Calculated properties

Calculations on L12 TiPt3 in Pm-3m (+0.5% uniaxial strain along [001]) with TPSS yield a mean Fermi velocity of 2.384 10⁵ m/s, an energy relative to the unstrained cell of 0.205 meV/atom and a uniaxial stress, positive in tension of 1.110 GPa.
With DFT-HSE06, we obtain for BeCu₂GeS₄ in I4̄, no. 82 a density of 4.042 g/cm³, a mean distance to the nearest neighbour of 2.178 Å, a lattice constant a of 5.247 Å, a lattice constant c of 10.06 Å and a mean distance from the S site to its 4 nearest neighbours of 2.244 Å.
Calculations on Hf₂VS₂Se₄ in Cm, no. 8 (biaxially strained by -1% in the (001) plane) with r2SCAN+D3(BJ) yield a net moment of 0.1 μB/atom.
Calculations on RuFeP₂ in P2₁/m, no. 11 with PET-OMat-S (machine-learned potential) yield a lowest optical phonon at the zone centre (negative if imaginary) of 128.1 cm⁻¹.
With AK13, we obtain for CaB₂GeO₆ in R3̄, no. 148 a mean electron mass of 1.47 m_e.
With r2SCAN+D3(BJ), we obtain for AlGaN2 in P21/m a volume of 14 Å³/atom.
Calculations on Sc₃S₂ in R3̄m, no. 166 with DFT-r2SCAN yield a lattice constant a of 3.596 Å, a lattice constant c of 26.36 Å, a density of 3.358 g/cm³, a mean distance to the nearest neighbour of 2.593 Å, a shortest distance from Sc to its first shell of neighbours of 2.586 Å and a longest distance from Sc to its first shell of neighbours of 2.603 Å.
Calculations on ZrNiPdSi₂ in I4̄m2, no. 119 with SevenNet-0 (machine-learned potential) yield a shear modulus (Hill average) of 44.58 GPa, a Young's modulus (Hill average) of 123.4 GPa, an elastic constant C11 of 204.3 GPa, an elastic constant C12 of 155.3 GPa, an elastic constant C13 of 157.7 GPa and an elastic constant C33 of 257.8 GPa.
With DFT-HSE06, we obtain for CrPtF₆ in P1̄, no. 2 (magnetic moments reversed on every other (001) plane) a largest spin moment on one atom of 2.551 μB.
With DFT-PBEsol, we obtain for ScCu₄As₂ in P4₂/mnm, no. 136 (cell parameters taken from ScCu₄P₂) a density of states within about 0.4 eV of the Fermi level of 0.296 states/eV per atom.
With DFT-r2SCAN, we obtain for ordered HgSn₀.₅Ge₀.₅P₂ in I4̄, no. 82 (remark: doubtful: the gap is so narrow that the bands may be inverted) a mean electron mass of 0.02 m_e.
With PET-OMAD-S (machine-learned potential), we obtain for AgScSiSe4 in I-4 a volume of 25 Å³/atom.